Relaxed structures from a DFT study of interstitial Be at the threading mixed (a+c) dislocation in AlN (P63mc)

They can include metastable forms and reference structures, such as a clean host or a free molecule. Learned potentials proposed many of the starting structures, and made any amorphous part.

The defect in the dipole's cell (Al336BeN336, charge +2), relaxed in r2SCAN:
673
Lattice="18.421 -18.8895 1.8583 18.7425 18.8895 -2.6399 0 0 9.9566" pbc="T T T"
N 19.81 11.726 -1.451
N 22.887 11.659 -1.538
N 16.664 11.817 -1.536
N 15.195 14.688 -1.494
Al 27.528 7.207 -1.293
N 21.545 14.39 -1.296
N 18.448 14.47 -1.305
Al 25.952 9.839 -1.214
Al 13.486 9.965 -1.235
Al 15.085 12.751 -1.053
Al 26.101 4.554 -0.97
Al 15.112 7.22 -1.042
Al 24.456 7.198 -1.032
Al 22.88 9.872 -0.985
Al 16.638 9.963 -1
Al 24.462 12.515 -1.001
N 20.384 17.127 -0.991
N 17.298 17.263 -0.972
Al 18.258 7.236 -0.908
Al 21.374 7.211 -0.905
Al 19.781 9.915 -0.912
Al 27.868 1.939 -0.8
Al 16.836 4.528 -0.816
Al 19.96 4.531 -0.773
Al 23.048 4.522 -0.821
Al 18.281 12.638 -0.844
Al 21.4 12.579 -0.835
Al 34.488 1.115 -0.717
Al 24.82 1.842 -0.661
Al 18.671 1.831 -0.583
Al 21.752 1.827 -0.6
Al 20.078 15.31 -0.601
Al 17.026 15.436 -0.639
Al 29.575 -0.63 -0.515
Al 26.61 -0.829 -0.406
Al 18.936 18.061 -0.278
Al 9.434 0.461 -0.08
Al 28.517 -3.481 -0.031
N 7.102 4.417 -0.023
N 31.977 4.683 -0.016
Al 6.548 0.779 0.051
Al 3.49 0.873 0.061
Al 13.171 -3.678 0.266
N 8.842 7.098 0.271
Al 30.306 -6.095 0.367
Al 5.446 3.539 0.389
N 10.407 9.913 0.384
N 10.375 4.273 0.455
Al 8.628 3.435 0.591
N 29.134 4.559 0.606
N 11.971 7.123 0.607
N 27.498 7.203 0.592
N 8.714 -4.676 0.667
Al 7.206 6.207 0.686
N 25.922 9.856 0.672
N 13.519 9.972 0.681
N 7.175 -7.294 0.833
Al 11.768 -6.373 0.769
N 13.68 4.417 0.94
N 26.092 4.546 0.913
N 15.129 7.21 0.871
N 24.443 7.199 0.857
N 22.863 9.885 0.909
N 16.659 9.957 0.908
N 24.418 12.55 0.888
N 15.152 12.742 0.855
Al 10.27 -3.885 1.042
N 32.728 -1.128 1.014
Al 10.371 6.123 1.008
N 18.272 7.227 0.996
N 21.378 7.207 0.992
N 19.781 9.921 0.988
Al 10.267 -9.027 1.067
N 31.204 1.791 1.12
N 27.857 1.945 1.087
N 16.857 4.507 1.093
N 19.98 4.516 1.128
N 23.06 4.509 1.073
Al 29.071 6.362 1.077
Al 11.943 8.976 1.126
Al 27.492 8.983 1.128
N 21.373 12.605 1.063
N 18.281 12.655 1.06
Al 8.744 -6.423 1.249
N 5.814 -4.582 1.179
N 34.459 1.275 1.214
N 24.843 1.822 1.236
Al 30.695 3.759 1.155
Al 13.529 11.805 1.23
N 16.937 15.42 1.246
Al 32.627 -2.947 1.261
N 29.591 -0.536 1.334
N 12.497 1.611 1.32
N 15.602 1.768 1.307
N 18.696 1.811 1.319
N 21.779 1.809 1.299
N 20.021 15.341 1.299
Al 13.563 6.263 1.381
Al 26.006 6.335 1.393
Al 15.079 9.036 1.4
Al 24.418 8.978 1.413
N 7.785 -1.973 1.504
N 20.52 -0.898 1.53
N 23.605 -0.898 1.508
N 26.676 -0.851 1.493
Al 12.168 3.44 1.525
Al 27.652 3.735 1.495
Al 16.687 11.75 1.525
Al 22.909 11.652 1.55
N 4.719 -1.834 1.601
N 11.302 -1.341 1.636
N 14.341 -0.994 1.643
N 17.432 -0.91 1.572
Al 16.718 6.326 1.571
Al 19.843 6.323 1.628
Al 22.939 6.309 1.57
Al 18.219 9.03 1.551
Al 21.334 8.997 1.556
Al 19.823 11.701 1.625
Al 15.336 14.478 1.618
N 18.883 18.089 1.613
N 22.34 -14.378 1.722
Al 7.381 -3.755 1.745
N 22.339 -3.61 1.722
Al 34.384 -0.548 1.656
Al 15.325 3.589 1.702
Al 24.623 3.633 1.676
N 19.247 -14.306 1.777
N 19.24 -3.602 1.762
N 25.47 -3.597 1.757
Al 31.31 -0.26 1.799
N 9.409 0.491 1.783
Al 18.452 3.624 1.767
Al 21.551 3.62 1.759
Al 18.457 14.414 1.79
Al 21.542 14.362 1.79
Al 18.823 -17.952 1.943
N 20.96 -11.667 1.901
N 24.092 -11.732 1.925
N 22.559 -9.01 1.935
N 20.942 -6.301 1.882
N 24.06 -6.319 1.887
N 16.169 -3.625 1.887
N 28.687 -3.495 1.895
N 6.556 0.819 1.941
Al 23.345 0.918 1.939
Al 26.41 0.977 1.88
Al 29.366 1.283 1.872
N 16.246 -14.178 2.002
N 17.891 -11.594 2.048
N 19.451 -8.964 1.995
N 25.695 -9.031 2.021
N 17.846 -6.291 1.995
N 27.202 -6.271 2.014
Al 4.392 -3.644 1.978
Al 14.123 0.838 2.007
N 3.503 0.908 1.96
Al 17.191 0.907 1.988
Al 20.269 0.916 1.972
N 13.147 -3.759 2.132
Al 33.031 2.171 2.117
Al 20.378 17.089 2.092
Al 17.323 17.175 2.1
Al 20.764 -15.284 2.238
N 16.361 -8.959 2.207
N 14.78 -6.334 2.239
Al 19.01 -1.79 2.211
Al 22.092 -1.795 2.175
Al 25.183 -1.774 2.172
Al 28.302 -1.652 2.156
Al 11.17 0.523 2.171
N 30.399 -6.087 2.312
Al 15.938 -1.814 2.294
Al 9.47 -1.467 2.334
Al 6.341 -1.017 2.279
Al 3.252 -0.914 2.33
N 5.464 3.574 2.296
Al 17.734 -15.211 2.37
Al 22.496 -12.608 2.437
N 14.812 -11.587 2.405
Al 20.807 -4.493 2.378
Al 23.918 -4.501 2.372
Al 12.887 -1.967 2.41
Al 19.42 -12.548 2.508
Al 21 -9.883 2.536
Al 24.109 -9.929 2.543
N 13.28 -8.971 2.549
Al 22.502 -7.203 2.488
Al 17.736 -4.487 2.475
Al 27.092 -4.435 2.463
N 8.647 3.441 2.483
Al 19.411 -7.172 2.551
Al 25.632 -7.205 2.553
N 11.718 -6.349 2.647
Al 8.191 1.599 2.644
N 7.228 6.223 2.594
Al 27.246 -9.953 2.701
Al 17.933 -9.828 2.686
Al 16.351 -7.175 2.747
Al 28.785 -7.126 2.738
Al 14.715 -4.539 2.689
Al 5.114 1.747 2.656
Al 2.038 1.825 2.672
Al 16.41 -12.424 2.777
N 11.753 -11.605 2.83
N 10.143 -3.672 2.81
N 10.22 -9.009 2.947
Al 30.394 -4.274 2.896
N 10.424 6.123 2.93
Al 14.873 -14.727 2.987
Al 14.863 -9.815 2.99
N 32.238 -3.269 3.007
N 30.588 3.686 2.957
Al 7.11 4.375 3.041
N 29.014 6.319 2.962
N 11.977 8.958 3.044
N 27.445 8.954 3.015
Al 13.301 -7.197 3.082
N 8.692 -6.374 3.128
Al 11.702 -4.555 3.147
N 13.559 11.778 3.148
Al 13.32 -12.425 3.241
Al 32.049 4.729 3.175
N 13.592 6.246 3.291
N 25.961 6.299 3.282
Al 8.81 7.074 3.33
N 15.101 9.023 3.312
N 24.382 8.96 3.303
Al 11.8 -9.844 3.386
N 12.144 3.453 3.415
N 27.589 3.67 3.376
Al 10.365 9.873 3.442
N 16.708 11.741 3.438
N 22.89 11.658 3.441
Al 10.265 -7.251 3.515
N 34.31 -0.646 3.507
Al 10.417 4.29 3.538
N 16.718 6.31 3.477
N 19.824 6.305 3.53
N 22.905 6.284 3.467
N 18.223 9.022 3.456
N 21.317 8.991 3.453
N 19.823 11.712 3.525
N 15.335 14.442 3.493
N 7.281 -3.67 3.612
N 31.372 -0.305 3.614
N 15.304 3.568 3.608
N 24.576 3.592 3.571
N 29.365 1.211 3.724
N 18.423 3.599 3.671
N 21.513 3.588 3.659
Al 29.162 4.579 3.714
Al 11.952 7.115 3.667
Al 27.521 7.212 3.689
Al 13.5 9.926 3.747
N 18.454 14.438 3.688
N 21.544 14.387 3.686
Al 8.834 -4.631 3.784
N 23.304 0.878 3.839
N 26.375 0.931 3.78
Al 25.95 9.842 3.765
N 18.827 -17.89 3.85
Al 7.224 -7.272 3.928
N 4.324 -3.599 3.87
N 14.097 0.803 3.902
N 17.157 0.873 3.887
N 20.231 0.881 3.872
Al 15.116 7.205 3.939
Al 24.452 7.202 3.949
Al 32.69 -1.451 3.978
N 11.15 0.552 4.046
N 33.033 2.111 3.98
Al 13.657 4.454 4.002
Al 26.093 4.565 4.014
Al 16.657 9.922 3.986
Al 22.881 9.872 3.994
Al 24.461 12.516 3.979
Al 15.142 12.626 3.954
N 20.378 17.116 3.991
N 17.301 17.17 3.99
N 20.768 -15.251 4.139
N 18.971 -1.825 4.11
N 22.06 -1.829 4.075
N 25.165 -1.812 4.072
N 28.301 -1.714 4.052
Al 18.264 7.223 4.073
Al 21.375 7.208 4.074
Al 19.787 9.905 4.067
Al 18.293 12.611 4.136
Al 21.402 12.576 4.145
N 15.898 -1.855 4.19
N 9.411 -1.366 4.232
N 6.28 -0.962 4.181
N 3.193 -0.869 4.229
Al 31.21 1.595 4.166
Al 16.837 4.523 4.163
Al 19.961 4.528 4.206
Al 23.045 4.523 4.158
N 17.702 -15.144 4.264
N 22.498 -12.587 4.339
Al 5.832 -4.604 4.275
N 20.774 -4.519 4.276
N 23.898 -4.524 4.276
N 12.869 -2.022 4.289
Al 24.811 1.845 4.321
Al 27.823 1.994 4.254
Al 16.937 15.347 4.306
N 19.398 -12.527 4.402
N 20.984 -9.878 4.434
N 24.112 -9.926 4.449
N 19.379 -7.188 4.446
N 22.488 -7.213 4.391
N 17.692 -4.519 4.367
N 27.081 -4.468 4.371
Al 29.669 -0.525 4.414
Al 34.494 1.056 4.359
Al 12.499 1.675 4.391
Al 15.585 1.798 4.382
Al 18.672 1.829 4.395
Al 21.751 1.826 4.379
Al 20.06 15.299 4.378
N 25.637 -7.218 4.464
Al 26.666 -0.822 4.549
N 8.136 1.665 4.534
Al 17.391 -16.935 4.616
N 27.265 -9.969 4.615
N 17.895 -9.838 4.576
N 16.304 -7.195 4.635
N 28.801 -7.171 4.65
N 14.651 -4.579 4.573
Al 7.736 -2.045 4.603
Al 17.414 -0.884 4.649
Al 20.496 -0.88 4.605
Al 23.579 -0.879 4.582
N 5.068 1.794 4.555
N 1.988 1.862 4.57
N 14.739 -14.954 4.734
N 16.347 -12.46 4.662
Al 4.698 -1.868 4.68
Al 11.274 -1.217 4.729
Al 14.328 -0.949 4.718
Al 18.898 18.025 4.697
Al 22.371 -14.407 4.799
N 30.366 -4.333 4.807
Al 19.223 -3.581 4.841
Al 22.31 -3.593 4.795
Al 25.426 -3.578 4.818
Al 19.301 -14.33 4.862
N 14.818 -9.832 4.872
Al 9.437 0.46 4.898
Al 20.978 -11.675 4.984
Al 24.088 -11.746 4.995
Al 22.551 -9.007 5.011
N 13.241 -7.23 4.965
Al 20.931 -6.288 4.961
Al 24.035 -6.309 4.961
N 11.614 -4.636 5.015
Al 16.166 -3.595 4.972
Al 28.588 -3.48 4.95
Al 6.552 0.778 5.03
Al 3.5 0.874 5.043
N 7.099 4.412 4.954
N 31.992 4.713 5.023
N 13.284 -12.455 5.114
Al 19.461 -8.958 5.082
Al 25.67 -9.039 5.087
Al 17.851 -6.272 5.08
Al 27.167 -6.275 5.077
Al 33.495 3.71 5.102
Al 16.341 -14.217 5.215
Al 17.924 -11.604 5.155
Al 13.171 -3.677 5.245
N 8.833 7.079 5.247
N 11.753 -9.878 5.268
Al 16.389 -8.941 5.299
Al 14.799 -6.304 5.334
Al 30.324 -6.255 5.342
N 10.206 -7.286 5.396
Al 5.445 3.537 5.369
N 10.374 4.266 5.433
N 10.376 9.851 5.358
Al 14.865 -11.573 5.495
Al 13.321 -8.966 5.646
N 8.713 -4.671 5.646
Al 32.121 -3.632 5.638
Al 8.627 3.431 5.569
N 29.128 4.54 5.6
N 11.969 7.107 5.585
N 27.501 7.197 5.572
Al 11.766 -6.369 5.748
Al 7.199 6.197 5.665
N 13.517 9.938 5.665
N 25.923 9.854 5.652
N 7.175 -7.291 5.812
N 32.672 -1.721 5.811
N 24.45 7.19 5.838
Al 11.809 -11.603 5.949
N 13.681 4.412 5.919
N 26.114 4.518 5.902
N 15.131 7.202 5.853
N 22.864 9.883 5.888
N 16.655 9.955 5.897
N 24.416 12.549 5.867
N 15.107 12.712 5.869
Al 10.262 -9.019 6.047
Al 10.269 -3.879 6.023
N 31.135 1.848 6.013
Al 10.367 6.114 5.987
Al 29.076 6.345 6.044
N 18.273 7.226 5.978
N 21.38 7.206 5.972
N 19.78 9.92 5.968
N 18.267 12.643 6.039
N 21.367 12.603 6.042
N 27.926 1.865 6.141
Al 30.69 3.687 6.058
N 16.858 4.505 6.072
N 19.982 4.516 6.108
N 23.066 4.505 6.053
Al 11.933 8.953 6.106
Al 27.494 8.977 6.106
Al 8.743 -6.418 6.228
N 5.813 -4.58 6.158
N 34.452 1.023 6.23
N 24.855 1.812 6.218
Al 13.479 11.767 6.222
N 16.842 15.381 6.208
N 29.709 -0.763 6.31
N 12.497 1.609 6.299
N 15.602 1.767 6.286
N 18.697 1.81 6.297
N 21.782 1.808 6.278
N 19.99 15.336 6.279
N 26.675 -0.874 6.449
Al 13.563 6.257 6.361
Al 26.016 6.318 6.371
Al 15.076 9.029 6.383
Al 24.42 8.973 6.391
N 17.342 -16.939 6.506
N 7.784 -1.972 6.484
N 20.519 -0.899 6.507
N 23.602 -0.901 6.482
Al 12.166 3.438 6.503
Al 27.68 3.682 6.492
Al 22.942 6.306 6.549
Al 18.217 9.033 6.532
Al 21.334 8.997 6.534
Al 22.906 11.652 6.528
Al 16.664 11.762 6.513
Al 15.148 14.536 6.492
N 4.716 -1.834 6.581
N 11.3 -1.343 6.614
N 14.34 -0.995 6.621
N 17.431 -0.91 6.55
Al 34.237 -0.825 6.569
Al 16.719 6.324 6.551
Al 19.844 6.323 6.608
Al 19.815 11.703 6.604
N 18.847 18.075 6.595
N 22.339 -14.38 6.701
Al 7.378 -3.753 6.725
N 19.236 -3.602 6.74
N 22.327 -3.612 6.698
N 25.435 -3.607 6.726
Al 15.325 3.588 6.681
Al 18.453 3.624 6.746
Al 21.553 3.619 6.738
Al 24.63 3.624 6.654
Al 18.4 14.414 6.739
N 19.239 -14.311 6.754
N 28.555 -3.548 6.843
N 9.408 0.493 6.761
Al 29.554 1.083 6.757
Al 21.524 14.364 6.764
Al 18.849 -17.953 6.936
N 20.951 -11.671 6.881
N 24.087 -11.738 6.903
N 22.552 -9.014 6.914
N 20.936 -6.305 6.861
N 24.049 -6.325 6.866
N 16.168 -3.626 6.865
Al 31.22 -1.595 6.944
N 6.555 0.819 6.92
N 3.502 0.905 6.941
Al 23.349 0.915 6.917
Al 26.427 0.951 6.855
Al 32.867 1.842 6.915
N 17.865 -11.616 7.041
N 19.443 -8.972 6.976
N 25.685 -9.046 6.997
N 17.845 -6.292 6.973
N 27.179 -6.302 6.991
Al 4.387 -3.644 6.958
Al 14.123 0.837 6.986
Al 17.191 0.907 6.966
Al 20.27 0.915 6.95
N 33.446 3.63 7.035
N 16.216 -14.231 7.066
N 13.146 -3.76 7.111
Al 25.167 -1.782 7.144
Al 28.233 -1.704 7.139
Al 11.169 0.523 7.149
Al 17.271 17.148 7.065
Al 20.357 17.09 7.061
Al 20.763 -15.284 7.218
N 16.359 -8.957 7.186
N 14.78 -6.334 7.217
N 30.299 -6.339 7.236
Al 19.008 -1.79 7.189
Al 22.086 -1.796 7.152
Al 15.937 -1.814 7.272
Al 9.466 -1.462 7.312
Al 6.337 -1.016 7.258
Al 3.241 -0.918 7.309
N 5.462 3.574 7.275
Al 17.734 -15.232 7.374
Al 22.49 -12.611 7.417
N 14.808 -11.578 7.373
Al 20.798 -4.496 7.357
Al 23.892 -4.506 7.35
Al 26.999 -4.469 7.445
Al 12.886 -1.968 7.389
Al 19.406 -12.556 7.49
Al 20.993 -9.888 7.516
Al 24.1 -9.937 7.522
N 13.281 -8.971 7.528
Al 19.405 -7.179 7.531
Al 22.493 -7.209 7.468
Al 25.61 -7.224 7.531
Al 17.734 -4.488 7.454
N 31.754 -3.673 7.462
N 8.645 3.442 7.461
N 11.718 -6.35 7.626
Al 30.053 -4.554 7.572
Al 8.19 1.6 7.623
Al 5.111 1.746 7.635
Al 2.025 1.813 7.648
N 7.228 6.223 7.574
Al 27.225 -9.985 7.684
Al 17.92 -9.845 7.667
Al 16.35 -7.177 7.727
Al 28.721 -7.227 7.744
Al 14.714 -4.539 7.668
Al 16.359 -12.487 7.765
N 11.768 -11.611 7.826
N 10.142 -3.674 7.792
N 10.222 -9.012 7.928
N 10.424 6.126 7.909
N 29.023 6.306 7.931
Al 14.863 -9.821 7.967
N 30.593 3.615 7.974
Al 7.109 4.375 8.02
N 27.449 8.948 7.993
N 11.973 8.968 8.023
Al 13.301 -7.198 8.06
N 8.691 -6.376 8.107
Al 11.701 -4.558 8.126
Al 32.114 4.633 8.066
N 13.51 11.842 8.139
Al 13.349 -12.45 8.231
N 13.591 6.252 8.27
N 25.97 6.29 8.259
Al 8.812 7.079 8.313
N 15.088 9.048 8.293
N 24.384 8.957 8.281
Al 11.804 -9.85 8.365
N 12.144 3.454 8.393
N 27.612 3.644 8.365
N 22.906 6.284 8.445
N 18.208 9.045 8.436
N 21.312 8.995 8.432
Al 10.37 9.894 8.431
Al 10.265 -7.254 8.494
N 34.292 -0.702 8.459
N 24.581 3.587 8.548
Al 10.418 4.293 8.518
N 16.714 6.318 8.456
N 19.82 6.311 8.508
N 7.277 -3.671 8.591
N 15.304 3.571 8.587
N 18.422 3.601 8.65
N 21.514 3.59 8.637
Al 11.952 7.125 8.646
N 29.472 1.066 8.652
N 32.657 1.294 8.685
Al 29.162 4.59 8.688
N 18.832 -17.928 8.835
Al 8.83 -4.633 8.763
N 4.314 -3.6 8.85
N 31.115 -1.476 8.777
N 23.306 0.878 8.817
N 26.381 0.909 8.751
Al 7.223 -7.274 8.907
Be 31.128 -3.114 8.876
N 14.097 0.804 8.881
N 17.157 0.874 8.865
N 20.23 0.882 8.85
N 25.126 -1.819 9.048
N 28.179 -1.741 9.038
N 11.149 0.553 9.024
Al 13.657 4.458 8.979
N 20.764 -15.26 9.118
N 18.966 -1.826 9.088
N 22.046 -1.831 9.053
Al 31.008 2.013 9.06
N 15.896 -1.855 9.168
N 9.408 -1.364 9.21
N 6.275 -0.962 9.16
N 3.18 -0.871 9.207
Al 32.627 -0.576 9.18
N 17.707 -15.216 9.25
N 22.495 -12.591 9.317
Al 5.825 -4.603 9.253
N 17.689 -4.523 9.347
N 20.767 -4.522 9.256
N 23.879 -4.529 9.256
N 12.868 -2.023 9.267
N 19.391 -12.547 9.382
N 20.979 -9.886 9.413
N 24.109 -9.929 9.428
N 19.375 -7.196 9.425
N 22.482 -7.219 9.37
N 25.627 -7.227 9.442
N 27.019 -4.482 9.358
Al 12.499 1.676 9.369
Al 15.585 1.8 9.36
N 30.151 -4.301 9.493
N 8.133 1.666 9.513
N 5.062 1.794 9.534
N 1.972 1.859 9.548
Al 17.343 -17.023 9.558
N 16.323 -12.514 9.642
N 27.265 -9.966 9.601
N 17.887 -9.857 9.556
N 16.302 -7.203 9.615
N 14.65 -4.581 9.551
Al 7.733 -2.044 9.58
Al 17.412 -0.884 9.628
Al 20.489 -0.879 9.585
Al 23.56 -0.879 9.563
N 28.795 -7.151 9.663
Al 4.689 -1.867 9.656
Al 11.273 -1.216 9.707
Al 14.327 -0.949 9.696
Al 19.284 -14.354 9.841
Al 22.366 -14.41 9.776
Al 19.219 -3.583 9.82
Al 22.3 -3.595 9.775
Al 25.396 -3.579 9.808
N 14.817 -9.854 9.855
N 13.242 -7.237 9.944
Al 20.926 -6.292 9.939
Al 24.028 -6.312 9.94
Al 20.97 -11.684 9.96
Al 24.085 -11.748 9.974
Al 22.547 -9.012 9.99
N 11.617 -4.641 9.994
Al 16.165 -3.596 9.951
Al 16.257 -14.321 10.069
N 13.304 -12.512 10.111
Al 17.904 -11.636 10.115
Al 19.454 -8.969 10.057
Al 25.667 -9.041 10.069
Al 17.849 -6.276 10.058
Al 27.148 -6.274 10.064
N 11.761 -9.892 10.247
Al 16.386 -8.953 10.276
Al 14.799 -6.308 10.312
N 10.209 -7.292 10.374
Al 14.87 -11.601 10.474
Al 13.323 -8.974 10.622
Al 11.82 -11.624 10.91
N 17.317 -16.918 11.456
